First-principles data

According to harmonic transition-state theory on rev-vdW-DF2, the reaction MoBr4* → MoBr3* + Br* on Mo/N-terminated β-Mo2N(001) (remark: this method missed its lab check on barriers; it probably has a faster way to split; a reactant or product has no intact minimum) has a log10 of the forward rate constant in s⁻¹ at 200 °C of 8.0, a log10 of the forward rate constant in s⁻¹ at 300 °C of 8.9, a log10 of the forward rate constant in s⁻¹ at 400 °C of 9.5 and a log10 of the reactive uptake coefficient per gas-surface collision at T = 300 °C of 0.0.

According to harmonic transition-state theory on RPBE//rev-vdW-DF2, the loss of one H atom from adsorbed C$_2$H$_4$ to the Al/Sc-terminated Al$_3$Sc(111) surface, leaving CH$_2$CH* and H* has a log10 of the forward rate constant in s⁻¹ at 200 °C of 2.9, a log10 of the forward rate constant in s⁻¹ at 300 °C of 4.6, a log10 of the forward rate constant in s⁻¹ at 400 °C of 5.9, a log10 k$_b$ (s⁻¹ per site, unit coverages) at 300 °C of 6.3 and a log10 of the reactive uptake coefficient per gas-surface collision at T = 300 °C of -10.1.

According to harmonic transition-state theory on optB88-vdW//rev-vdW-DF2, RuF5* + Zn* → RuF4* + ZnF* on Ru(0001) (remark: the same calculation in rev-vdW-DF2 missed its lab check on barriers; the saddle is only one stage's, and another may be higher; DFT didn't follow the whole path) has a common logarithm of the rate constant of the forward reaction in s⁻¹ per site, at 200 °C and unit coverages of 12.2, a common logarithm of the rate constant of the forward reaction in s⁻¹ per site, at 300 °C and unit coverages of 12.4, a common logarithm of the rate constant of the forward reaction in s⁻¹ per site, at 400 °C and unit coverages of 12.4 and a log10 k$_b$ (s⁻¹ per site, unit coverages) at 300 °C of 5.9.

According to harmonic transition-state theory on rev-vdW-DF2, the reaction Al(N(CH3)2)Cl* → AlCl* + N(CH3)2* on Al-terminated γ-TiAl(110) (remark: this method missed its lab check on barriers) has a log10 of the forward rate constant in s⁻¹ at 200 °C of 4.0, a log10 of the forward rate constant in s⁻¹ at 300 °C of 5.6, a log10 of the forward rate constant in s⁻¹ at 400 °C of 6.8 and a log10 k$_b$ (s⁻¹ per site, unit coverages) at 300 °C of 8.8.